Calculated properties

| Formula | Space group | Functional | Mixing energy relative to PdSe and PdTe in the P63/mmc structure [meV atom⁻¹] |
|---|---|---|---|
| ordered PdTe0.5Se0.5 | P-6m2, #187 | PET-OMat-S (machine-learned potential) | 4.011 |